hydrogen substituting for oxygen (H_O) in amorphous InGaZnO4 generated with a cooling rate of 270 K/ps, charge -1, with H bonded to Ga at 1.59 Å, Zn at 2.13 Å, In at 2.21 Å, and 2.62 Å from the nearest O | r²SCAN (remark: a learned potential made the glass; this method's wavenumbers just missed their lab check) | maximum harmonic vibrational wavenumber of H 1738 cm^-1 | net Bader charge of H -0.45 e
low quartz (SiO2), platinum on the silicon site, charge +1, spin 1/2, about C2 symmetry, nucleus: Si with 4 O at 1.59 to 1.68 Å, 3.13 Å from the atom with the most spin, mean of 2 alike | DD-PBE0 on HSE06 geometries (remark: the ground state is unsure; the isotropic part lacks core polarization) | A_iso(²⁹Si) 2.46 MHz | ²⁹Si dipolar hyperfine coupling T (A∥ = a_iso + 2T) -0.17 MHz